{"formula": "SiOCH, modeled as methylated amorphous SiO₂ with 2.8 Si-CH₃ and 1.4 OH per nm²", "case": "inhibitor layer of bis(dimethylamino)dimethylsilane (bound by SiMe2(NMe2)2 + H* → SiC4H12N* + C2H7N), surface cell area 1.45 nm²", "xc": "rev-vdW-DF2//r2SCAN+rVV10", "remark": "r2SCAN+rVV10 missed its lab check on layers' densities and losses; another form might fill its gaps; one patch of a glass that a learned potential made; the slab may have a lower form", "coverage at saturation, defined by site exhaustion or by further molecules gaining over 0.5 eV less than the first [molecules per nm²]": 0.7}
{"formula": "amorphous Si3N4 with 4.3 NH2 and 4.3 NH per nm²", "case": "inhibitor layer of isopropanol (bound by iPrOH → C3H7O* + H*, opening a bond of the surface), 1.16 nm² cell", "xc": "r2SCAN+rVV10", "remark": "this method missed its lab check on layers' densities and losses; one more molecule would fit; one patch of a glass that a learned potential made; sensitive to the site; the slab has a lower form; this layer may not form", "coverage at saturation, defined by site exhaustion or by further molecules gaining over 0.8 eV less than the first [molecules per nm²]": 1.7}
{"formula": "bare Ru(0001)", "case": "inhibitor layer of pinacolborane (bound by HBpin → BC6H12O2* + ½ H2), 1.57 nm² cell", "xc": "r2SCAN+rVV10", "remark": "this method missed its lab check on layers' densities and losses", "coverage at saturation, defined by site exhaustion or by further molecules gaining over 1.6 eV less than the first [molecules per nm²]": 2.5}
{"formula": "amorphous Al₂O₃ with 7.2 OH/nm²", "case": "inhibitor layer of 2,2,6,6-tetramethyl-3,5-heptanedione (enol) (bound by Hthd + OH* → C11H19O2* + H2O), surface cell area 1.11 nm²", "xc": "r2SCAN+rVV10", "remark": "this method missed its lab check on layers' densities and losses; one patch of a glass that a learned potential made; the slab has a lower form", "coverage at saturation, defined by site exhaustion or by further molecules gaining over 1.0 eV less than the first [molecules per nm²]": 1.8}
{"formula": "clean (110) surface of tungsten", "case": "inhibitor layer of butyl(dimethylamino)dimethylsilane (bound by SiMe2(nBu)(NMe2) → SiC8H20N* + ½ H2), surface cell area 1.48 nm²", "xc": "r2SCAN+rVV10", "remark": "this method missed its lab check on layers' densities and losses", "coverage at saturation, defined by site exhaustion or by further molecules gaining over 1.5 eV less than the first [molecules per nm²]": 2.0}
{"formula": "clean (111) surface of copper", "case": "inhibitor layer of hexamethyldisilazane (bound by SiMe3(NHSiMe3) → Si2C6H18N* + ½ H2), surface cell area 1.48 nm²", "xc": "optB88-vdW//r2SCAN+rVV10", "remark": "r2SCAN+rVV10 missed its lab check on layers' densities and losses; the full layer is unfavourable at 200 °C and 100 Pa; this layer may not form", "coverage at saturation, defined by site exhaustion or by further molecules gaining over 0.5 eV less than the first [molecules per nm²]": 2.7}
{"formula": "clean (110) surface of molybdenum", "case": "inhibitor layer of (diethylamino)trimethylsilane (bound by SiMe3(NEt2) → C4H10N* + SiC3H9*), surface cell area 1.54 nm²", "xc": "r2SCAN+rVV10", "remark": "this method missed its lab check on layers' densities and losses", "coverage at saturation, defined by site exhaustion or by further molecules gaining over 0.9 eV less than the first [molecules per nm²]": 1.3}
{"formula": "clean TiN (100) facet", "case": "inhibitor layer of butylsilane (bound by SiH3(nBu) → SiC4H11* + ½ H2), surface cell area 1.78 nm²", "xc": "optB88-vdW//r2SCAN+rVV10", "remark": "r2SCAN+rVV10 missed its lab check on layers' densities and losses; its electronic state is in doubt; the full layer is unfavourable at 200 °C and 100 Pa", "coverage at saturation, defined by site exhaustion or by further molecules gaining over 0.5 eV less than the first [molecules per nm²]": 5.6}
{"formula": "amorphous HfO₂ with 6.7 OH/nm²", "case": "inhibitor layer of tris(dimethylamino)(methyl)silane (bound by SiMe(NMe2)3 + H* → SiC5H15N2* + C2H7N), surface cell area 1.19 nm²", "xc": "optB88-vdW//r2SCAN+rVV10", "remark": "r2SCAN+rVV10 missed its lab check on layers' densities and losses; one patch of a glass that a learned potential made; this layer may not form", "coverage at saturation, defined by site exhaustion or by further molecules gaining over 0.5 eV less than the first [molecules per nm²]": 1.7}